PBEsol predicts that fluorite-type PtGa<sub>2</sub> (-2% biaxial strain parallel to (110)) (remark: doubtful) has an energy relative to the unstrained cell of 6.956 meV/atom.
PBEsol gives tetragonal TiMo<sub>2</sub> (I4/mmm, #139) (lattice fixed to that of WMo<sub>2</sub>) (remark: without LO-TO splitting) a top optical phonon of 262 cm-1.
HSE06@PBE predicts that BeZnSeTe (P3m1) (+0.75% biaxial strain in the (0001) plane) has a calculated band gap of 2.16 eV.
PBE gives B3 aluminum arsenide (uniaxially strained by -2% along [111]) a calculated band gap of 1.34 eV. In the lab, unstrained AlAs (F-43m) shows a band gap of 2.16 eV (298 K).